- orthorhombic GeSi$_4$C (space group Imm2, no. 44): PBE N(E) within ~0.2 eV of E$_F$ 0.044 states/eV per atom
- ruthenium(0001), 6.4 Å film: LDA (VWN)+SOC N(E) within ~0.2 eV of E$_F$ 0.922 states/eV per atom
- orthorhombic CoNiGeSi(010) (space group Pmc2$_1$, no. 26), 11.6 Å film: PBEsol N(E) within ~0.2 eV of E$_F$ 0.358 states/eV per atom
- orthorhombic Ni$_2$GeSi(110) (space group Pmm2, no. 25), 4.6 Å film: vdW-DF-cx N(E) within ~0.2 eV of E$_F$ 0.402 states/eV per atom
- gamma-titanium aluminide(110) (space group P4/mmm, no. 123), 16.0 Å film: WC N(E) within ~0.2 eV of E$_F$ 0.998 states/eV per atom
- 6R-calcium disilicide(11-20) (space group R-3m, no. 166), 7.8 Å film: PBE+D3 N(E) within ~0.2 eV of E$_F$ 0.278 states/eV per atom
- monoclinic HfTiSe$_2$Te$_2$ (space group Pm, no. 6), 2D form, 2 layers: r²SCAN+D3(BJ) N(E) within ~0.2 eV of E$_F$ 0.264 states/eV per atom
- As (space group Cmce), sheet, 3 layers: rev-vdW-DF2 N(E) within ~0.2 eV of E$_F$ 0.056 states/eV per atom